Calculated properties

GaNi₃LaB [P-31m], neutral nickel-on-gallium antisite (NiGa), 36-atom cell; OFR2; DOS within ~0.4 eV of EF 0.580 states/eV per atom
SiC [P3m1]; PBEsol; median ħω of optical transitions 7.185 eV
Ru2NiCuAl2 [P4mm], neutral Ni-on-Cu antisite, 24-atom cell; mBEEF; DOS within ~0.4 eV of EF 0.857 states/eV per atom
WSi₂C₃ [Imm2], (010) face, 9.6 Å film; r2SCAN; DOS within ~0.2 eV of EF 0.239 states/eV per atom
Ni₄YSb₂ [P4₂/mnm], neutral antimony vacancy (VSb), 28-atom cell, from the pure elements; PET-OMAD-S (machine-learned potential); formation energy 2.1 eV
Rb10CuAuO4Te2 [I4/mmm]; MACE-MPA-0 (machine-learned potential); transverse wave speed cT in a polycrystalline solid 1.600 km/s; elastic Debye temperature θD 164.1 K
AgLaCaSe₃ [Cmcm], neutral selenium-on-silver antisite (SeAg), 36-atom cell; PBEsol (remark: doubtful); net spin magnetic moment per cell 0.129 μ_B; maximum spin magnetic moment on a single atom 0.027 μ_B
Cs₂TeI₄ [I4/mmm], (101) face, 6.4 Å film; SevenNet-l3i5 (machine-learned potential); surface energy γ 0.0 J m-2
ordered Pb₂CdTe₁.₅Se₁.₅ [C2]; r2SCAN; ρ 7.615 g/cm³; average nearest-neighbor distance 2.931 angstrom; lattice parameter a 7.669 angstrom; lattice parameter b 13.27 angstrom; unit-cell parameter c 7.648 angstrom; angle β between the conventional lattice vectors a and c 110.3 deg
gamma2-Al₈Mn₅ [R3m], aluminum-site magnesium (MgAl) (next to 9 Al and 3 Mn), 1 in 16; MACE-MPA-0 (machine-learned potential); substitutional energy 1.1 eV
Co₂ErSi₂ [I4/mmm], (100) face, 3.8 Å film; r2SCAN; net magnetization 1.0 μB/atom
CuSc₄Mg₃ [P4/mmm], (110) face, 4.6 Å film; HSE06; work function φ 3.5 eV
SrAuP [Cmc21], (100) surface, 12.0 Å film; PBEsol; surface energy γ 0.5 J m-2
Ta₄Zr₂C₅Si [Pm], neutral tantalum vacancy (VTa) (6-fold site), 24-atom cell; rVV10; DOS within ~0.4 eV of EF 0.303 states/eV per atom
RuFe₈Si₁₅ [I4mm]; LDA; DOS within ~0.4 eV of EF 0.476 states/eV per atom
CuPd₁₄Pt [Amm2], neutral platinum-on-palladium antisite (PtPd) (site 1 of 7), 48-atom cell, from the pure elements; r²SCAN+rVV10; formation energy -0.2 eV
Ir₅Mo [C2/m], (010) face, 7.7 Å film; HSE12+SOC; DOS within ~0.2 eV of EF 0.684 states/eV per atom
GaCuPdBa [R3m], (11-20) face, 4.4 Å film; WC; work function φ 3.1 eV
Al₄RhY₂Ge₂ [I4/mmm]; PBEsol (remark: without LO-TO splitting); highest optical phonon frequency at Γ 368 1/cm
TaS2 [R-3m], Ge substituting for S (site 1 of 2), 6.25% Ge; r²SCAN+rVV10; DOS within ~0.4 eV of EF 0.437 states/eV per atom
VTi₂Ge₆ [C222]; PBEsol+DMFT; maximum PM-phase persistent d-shell moment 0.165 μ_B; max. instantaneous d moment 1.919 μ_B; quasi-particle mass in units of the bare band mass 1.170
CuO [P42/mmc], Br substituting for O, 1 in 16; r²SCAN+D3(BJ) (remark: doubtful: a missing or small moment may come from starting with too little spin, or none); DOS within ~0.4 eV of EF 0.556 states/eV per atom
CoRh₂Sb [I4/mmm], (100) face, 7.9 Å film; SCAN+rVV10 (remark: doubtful: it includes the strain energy of another functional's geometry); surface energy γ 1.9 J m-2
AgZr₄Hf [P4/mmm], (110) face, 4.4 Å film; HISS; work function φ 3.9 eV